DFT results

- IrCu6O8Cl in No. 225: r2SCAN shifted to the HSE06 gap refractive index at long wavelengths 2.60, electronic permittivity 6.74, refractive index at 589 nm 2.89, onset of direct absorption at 1 per μm 2.49 eV, theoretical onset above band gap 0.02 eV, onset of direct absorption at 10 per μm 2.90 eV
- AcLi2BS4 in No. 121: r2SCAN shifted to the HSE06 gap refractive index at long wavelengths 2.28, electronic permittivity 5.20, refractive index at 589 nm 2.37, birefringence at long wavelengths 0.027, birefringence at 589 nm 0.028, Abbe number 20
- Li2NpHfO6 in P21/c: r2SCAN shifted to the HSE06 gap refractive index at long wavelengths 2.09, electronic permittivity 4.38, refractive index at 589 nm 2.15, birefringence at long wavelengths 0.020, birefringence at 589 nm 0.022, Abbe number 26
- FeOF (iron oxyfluoride) in No. 62: r2SCAN+U shifted to the HSE06 gap refractive index at long wavelengths 1.90, electronic permittivity 3.63, refractive index at 589 nm 1.98, birefringence at long wavelengths 0.162, birefringence at 589 nm 0.188, Abbe number 17